Computed values

bilayer TiTe3; r2SCAN+rVV10 (remark: this method failed a lab check: work of separation); work of separation: 0.406 J/m²
Cr(100) [Im-3m]/LaPd3(100) [Pm-3m] interface; r2SCAN+rVV10; work of separation: 4.10 J/m²; shortest distance across: 2.67 Å; contact potential: -1.03 eV
Li/AlGaAs2(110) stack; r2SCAN with HSE06 band edges (remark: this method failed a lab check: a barrier's change between two contacts on one III–V crystal; this method failed a lab check: a barrier's change between two nitrides or other such compounds on Si or Ge); electron barrier: 0.17 eV; hole barrier: 1.57 eV
HfN(100) [Fm-3m]/MoTe2(0001) [P63/mmc] interface; r2SCAN+rVV10 (remark: this method failed a lab check: work of separation); work of separation: 1.26 J/m²
a-Dy0.9Zr0.1O1.55/InSb; dielectric-dependent PBE0 (remark: a learned potential made the glass; this method failed its lab check; 4f levels left out); computed insulator gap: 5.340 eV
P in place of Si at the interface of C54-TiSi2(010) on Si(001), 1.35×10¹⁴ per cm²; r2SCAN (remark: a nearly equal site gives another shift; an idealized interface; this method failed its lab check); shift of the electron barrier (doped less clean): 0.00 eV
HfO2(110) [Fm-3m]/BN(110) [F-43m] interface; r2SCAN+rVV10; work of separation: 2.61 J/m²; shortest distance across: 1.53 Å; interface dipole: -2.49 eV
N replacing Ge or Si at the interface between Ge and the Si(110) substrate, 1.59×10¹⁴ per cm²; r2SCAN (remark: another sort of site lies lower); segregation energy (from the interior of Si): -0.17 eV; segregation energy (from the interior of Ge): -0.58 eV; partition energy (inside Ge less inside Si): 0.40 eV
iridium replacing nickel at the NiSi0.5Ge0.5(010)-on-Si0.5Ge0.5(001) interface, 1.62×10¹⁴ per cm²; HSE06 (remark: an idealized interface; the same calculation in r2SCAN failed its lab check); electron barrier: 0.78 eV; hole barrier: 0.14 eV
largely disordered Ba/a-HfO2 interface, with 2 O/nm² at the interface; r2SCAN (remark: a learned potential made the glass); work function of the parted electrode: 2.474 eV; unrelaxed work of separation: 2.887 J/m²
Ca2Ge(001) [Pnma]/Nd2O2Te(101) [I4/mmm] interface; r2SCAN+rVV10; work of separation: 0.98 J/m²; shortest distance across: 2.21 Å; interface dipole: 1.45 eV
ZrAl3(101) [I4/mmm]/RbErS2(10-14) [R-3m] interface; r2SCAN+rVV10; shortest distance across: 2.43 Å; interface dipole: 1.48 eV
ZrRu(111) [Pm-3m]/Mg4Nb2O9(0001) [P-3c1] interface; r2SCAN+rVV10 (remark: this method failed a lab check: work of separation); work of separation: 1.78 J/m²
P4/mmm SrNb4O6(001) on Fm-3m Pt(100); r2SCAN+rVV10; work of separation: 2.38 J/m²; shortest distance across: 2.54 Å; contact potential: -2.78 eV
In(110) [I4/mmm] on Sr3SiO5(101) [P4/ncc]; r2SCAN+rVV10 with HSE06 band edges (remark: this method failed a lab check: a barrier's change between two metals on one substrate); electron barrier: 2.73 eV; hole barrier: 2.88 eV
β-Al0.25Ga1.75O3/β-AlGaO3 heterojunction, coherently strained to (001)-oriented β-Ga2O3; a dielectric-dependent hybrid + spin-orbit coupling; electron barrier from the first layer into the second: 0.720 eV; computed first layer's gap: 5.231 eV; computed second layer's gap: 6.044 eV
crystalline Nb3ZrC4/a-Al2O3 interface, with 4.5 O/nm² at the interface; r2SCAN (remark: a learned potential made the glass; this method failed its lab check); effective work function: 3.883 eV
Rb2S(110) [Fm-3m] on ZrSe3(001) [P21/m]; r2SCAN+rVV10 with HSE06 band edges; valence offset (film less substrate): 0.44 eV; conduction offset (film less substrate): 2.45 eV
LaSe on Si(001); r2SCAN; interface energy: 0.88 J/m²
Fd-3m Gd2Sn2O7(110) on R-3m SrZrN2(10-14); r2SCAN+rVV10; work of separation: 1.46 J/m²; shortest distance across: 2.05 Å; interface dipole: 0.17 eV
MoTe2(001) [P21/m]/MoO3(100) [Pnma] interface; r2SCAN+rVV10; shortest distance across: 3.04 Å; interface dipole: -1.99 eV
1L GeS contacted by VTe2; r2SCAN+rVV10; unrelaxed work of separation: 0.318 J/m²; spacing: 3.373 Å; work function of the contact: 4.805 eV; change of vacuum level on adding the sheet: 0.045 eV
MoTeS/CdI2 van der Waals heterostructure; HSE06 with r2SCAN's spin-orbit shift; computed lower sheet's gap: 3.116 eV; computed upper sheet's gap: 1.490 eV
Fddd TiGe2(111) on R-3m Tl2O(0001); r2SCAN+rVV10 (remark: this method failed a lab check: work of separation); work of separation: 0.43 J/m²